Simulation summary

Task: estimate the r2SCAN meta-GGA result for Ge3Ti2 in Pmmn (treated as non-magnetic).
Answer: formation enthalpy -0.48 eV atom⁻¹

Task: estimate the r²SCAN+U result for Ac2AlFeO6 in R32.
Answer: theoretical bandgap 2.91 eV

Q: What does r2SCAN meta-GGA give for BaCr2S5Sn in P-1?
A: The theoretical minimum direct energy gap is 1.43 eV.

Q: What does r2SCAN meta-GGA give for TaW in R-3m?
A: The magnetic moment is 0.00 Bohr magnetons per atom.

Q: What does r2SCAN meta-GGA give for Co3Ga5Rh8 in Pm-3m?
A: The formation enthalpy is -0.47 eV atom⁻¹.

Q: What does r2SCAN meta-GGA give for Hg3MgPt4 in I4/mmm?
A: The atomic volume is 17.1 Å³/atom.

Task: estimate the r2SCAN meta-GGA result for AuCdCuO in Pbcm.
Answer: atomic volume 13.9 Å³/atom

Task: estimate the r²SCAN+rVV10 result for O5TiW in P42/mnm.
Answer: formation enthalpy -2.68 eV atom⁻¹

Q: What does r2SCAN meta-GGA give for Sc2RhO5 in P-3c1?
A: The formation enthalpy is -2.65 eV atom⁻¹.

Task: estimate the r2SCAN meta-GGA result for Fe3Li4Na9O27Ti4Zr4 in P321.
Answer: density ρ 4.05 g/cm^3 and crystal binding energy relative to isolated atoms 5.56 eV atom⁻¹

Task: estimate the r²SCAN+U result for MoNi3O6 in R-3.
Answer: formation enthalpy -1.40 eV atom⁻¹

Task: estimate the r2SCAN meta-GGA result for In3O6Y in P21/c.
Answer: atomic volume 13.0 Å³/atom

Q: What does r2SCAN meta-GGA give for O5Sr2Te in P212121?
A: The formation enthalpy is -2.33 eV atom⁻¹.

Q: What does r²SCAN+rVV10 give for PtSb4Si4Te11 in P1?
A: The ΔE_vac across an isolated layer is 0.04 eV.

Q: What does r2SCAN meta-GGA give for CsFeMoO5 in Pnna?
A: The density ρ is 3.47 g/cm^3, the decomposition energy ΔEd (compound minus competing phases) is 42 meV/atom and the crystal binding energy relative to isolated atoms is 5.18 eV atom⁻¹.

Task: estimate the r²SCAN+rVV10 result for Ta2S5 in P21/m.
Answer: density ρ 6.20 g/cm^3, decomposition energy ΔEd (compound minus competing phases) 14 meV/atom and crystal binding energy relative to isolated atoms 5.64 eV atom⁻¹

Task: estimate the r2SCAN meta-GGA result for Mg2ScSi2 in P-3m1.
Answer: atomic volume 20.7 Å³/atom

Q: What does r2SCAN meta-GGA give for MgTa2N4 in I-42d?
A: The magnetic moment is 0.00 Bohr magnetons per atom.

Q: What does r2SCAN meta-GGA give for CaHg2Cl6 in P-31m?
A: The atomic volume is 26.5 Å³/atom.

Task: estimate the r2SCAN meta-GGA result for Ba2CrRuO6 in R-3m.
Answer: density ρ 6.44 g/cm^3, decomposition energy ΔEd (compound minus competing phases) 8 meV/atom and crystal binding energy relative to isolated atoms 5.50 eV atom⁻¹

Task: estimate the r2SCAN meta-GGA result for FO9Se2YZr5 in Pmm2.
Answer: elastic shear modulus 53 GPa and Young's modulus E 130 GPa

Q: What does r2SCAN meta-GGA give for B3CdHf2 in R-3m?
A: The atomic volume is 12.8 Å³/atom.

Q: What does r2SCAN meta-GGA give for Cu2AuGe in Pmma?
A: The formation enthalpy is 0.00 eV atom⁻¹.

Task: estimate the r2SCAN meta-GGA result for Hg2Pt in P4/mmm.
Answer: K0 100 GPa